First-principles data

With DFT (LDA), we obtain for perovskite BaTiO3 with 1 Ti for Ba and 1 Ba vacancy in 8 formula units (lowest arrangement found, stress-free, space group Pm, pseudocubic axes a ≤ b ≤ c) (remark: the same calculation in r2SCAN+rVV10 missed its lab check; the cell is polar, so this may be a frozen ferroelectric's response) a fraction of the c-axis ionic permittivity due to the soft mode of 0.17.
With r²SCAN+rVV10, we obtain for the reaction O-H* + As(NMe2)3 → O-As(NMe2)2* + HNMe2 (first ligand exchange) on hydroxylated α-Al2O3(0001), with 15.3 bridging OH per nm² (1.37 nm² cell) a ZPE(TS) − ZPE(adsorbed reactants) of 0.00 eV, a ZPE(TS) − ZPE(separated reactants) of 0.02 eV, a ZPE correction to E_ads (before reaction) of 0.03 eV and a ΔZPE (separated reactants → separated products) of -0.03 eV.
With optB86b-vdW on r²SCAN geometries, we obtain for a substitutional In impurity at the Al site in cubic AlRu in Pm-3m (rich limits set by the pure elements or spontaneous vacancies, ignoring other compounds) (remark: not checked against measurements) a heat of solution of bulk indium at the Ru-rich limit of 0.78 eV and a heat of solution of bulk indium at the Al-rich limit of 2.04 eV.
Calculations on interstitial O near the Al2O3/Al0.25Ga0.75N(0001) interface (0.5 Å into the Al0.25Ga0.75N from interface 1, the Ga face, (0001), of Al0.25Ga0.75N against Al2O3, bonded to 1 Al + 3 Ga at charge +2, bonded to 1 Al + 2 Ga at charge -2, Fermi level at the VBM of Al0.25Ga0.75N, against O2 molecules) with DFT-HSE06 (remark: one site in one model; includes a wider rearrangement of the stack; its depth differs with its charge; not checked against measurements) yield a formation energy of the -1 charge state of 3.98 eV.
With r²SCAN+rVV10//rev-vdW-DF2, we obtain for the reaction HCOOH* → HCO* + OH* on Ir(111) precovered with 1.2 (EtCp) per nm² (1.61 nm² cell) (remark: not checked against measurements) a reaction energy E_rxn, non-interacting separate adsorbates of -0.06 eV.
With HISS + transition-state theory with r²SCAN prefactors, we obtain for oxygen vacancy in amorphous In–Ga–Zn–O (In:Ga:Zn = 1:1:4) (156-atom sample no. 5) (remark: a learned potential made the glass; not checked against measurements; corrected for the glass's own relaxation) a log₁₀(D / cm² s⁻¹) at 100 °C for EF = E_CBM, including trapping at q = 0 of -24.5.
Calculations on Bi on Si's site in TiSi2 in Cmcm (the lowest of the inequivalent sites) with RPBE on r²SCAN geometries (remark: not checked against measurements) yield a solution energy of Bi relative to bulk Bi and bulk Si of 2.93 eV.
With rev-vdW-DF2, we obtain for the reaction Ti(CH3)2Cp2* → Ti(cyclo[CCHCHCHCH])(CH3)2(Cp)* + H* on N/Ti-terminated TiN(100) (remark: this method missed its lab check) an intrinsic activation energy of the surface step, from the adsorbed reactant of 1.10 eV and an apparent activation energy relative to the gas-phase reactant of 0.23 eV.
With DFT-HSE06, we obtain for a substitutional Pt atom in diamond (C) (charge +1, spin 1/2, about C3v symmetry, nucleus: C with 4 C at 1.49 to 1.56 Å, 4.35 Å from the atom with the most spin, mean of 3 alike) a smallest-magnitude principal value of the ¹³C hyperfine tensor of 6.79 MHz, a principal ¹³C hyperfine coupling constant of intermediate magnitude of 7.13 MHz, a ¹³C hyperfine tensor eigenvalue with the largest absolute value of 12.2 MHz and a core spin-polarisation contribution to the ¹³C Fermi contact term of -1.07 MHz.
With r²SCAN+rVV10, we obtain for a surface Ga atom (bonded to 3 O, and to Cl of the adsorbate; level with the adsorbate-free surface's top heavy atom) beside reacted BCl3 (split into BCl2 (on Ga and O) and Cl (on Ga)) on clean β-Ga2O3(010) slab (coverage 0.73 per nm²) (remark: the surface is metastable, as it has a lower form; other products may be lower) a smallest bond length d(Ga–O) of 1.81 Å, a longest Ga–O bond length of 1.94 Å and a distance from surface Ga to the bonded Cl atom of the adsorbate of 2.26 Å.
With transition-state theory on HSE06-D3(BJ)//r²SCAN+rVV10 with a ωB97M-V cluster correction, we obtain for the reaction N-H* + BCl3 → N-BCl2* + HCl (first ligand exchange) on (101) surface of α-cristobalite SiO2 at a coverage of 4.9 NH2 nm⁻² (1.63 nm² cell) (remark: r2SCAN+rVV10 missed its lab check on barriers; the products lie above the transition state; the surface is metastable, as it has a lower form) a base-10 logarithm of the forward reaction rate constant (s⁻¹) from the adsorbed complex at 100 °C of 3.4, a base-10 logarithm of the forward reaction rate constant (s⁻¹) from the adsorbed complex at 200 °C of 5.4, a base-10 logarithm of the forward reaction rate constant (s⁻¹) from the adsorbed complex at 300 °C of 6.7 and a base-10 logarithm of the forward reaction rate constant (s⁻¹) from the adsorbed complex at 400 °C of 7.7.
Calculations on an unsupported (111) nanosheet comprising 6 cationic layers of orthorhombic Pca21-ZrO2 (polar axis c, with 1 × (OH⁻ added on the positive face and H⁺ added on the negative face), doped with 1 Si for Zr per 46 Å² cell, dopants in the outermost cation layer at the polarization's negative face) with LDA on r²SCAN+rVV10 geometries (remark: not checked against measurements; includes a lasting rearrangement of the host) yield a solution energy with α-cristobalite consumed and monoclinic ZrO2 released of 0.472 eV per Si.
Calculations on a 3-atom W cluster on bare rutile TiO2(110) (lowest form found, unreacted with the surface) with rev-vdW-DF2 (remark: the same calculation in r2SCAN+rVV10 missed its lab check; rests on an intact structure that is metastable against reacting with the surface; depends on the slab's thickness) yield an energy gain per atom on clustering of isolated adatoms (positive if clustering is favorable) of 1.24 eV, an energy to remove one atom from the cluster as an isolated adatom of 2.14 eV, an excess energy per atom relative to the bulk metal of 2.99 eV and a binding energy per atom relative to free atoms (positive = bound) of 5.74 eV.
Calculations on wurtzite Zn0.67Mg0.33O doped with 16.7% Ca on the cation sites (stress-free, one quasi-random Zn24Mg16Ca8O48 cell, lowest unconstrained path found for polarization reversal in 48 formula units) with DFT (LDA) (remark: not checked against measurements; its saddle is one of uniform reversal) yield an activation barrier for ferroelectric switching of 19.0 meV per formula unit.
Calculations on a complex of a Sb vacancy and a H interstitial defect in GaSb (in its lowest form at each charge) with DFT-HSE06 (remark: not checked against measurements) yield a (2+/0) defect level above the top of the valence band of 0.25 eV, a rate of change with pressure of ET − EV for the (+2/0) level of -109 meV/GPa and a linear pressure coefficient of E_CBM − ε(+2/0) of 262 meV/GPa.
Calculations on Al diffusion along the Σ3 (110) twist grain boundary in bcc Mo with DFT-PBEsol (remark: the same calculation in r2SCAN missed its lab check) yield a relative energy of substitutional Al, referenced to the most stable Al state there of 0.00 eV and an E(Al_Mo + V_Mo pair) − E(most stable Al state there) of 2.40 eV.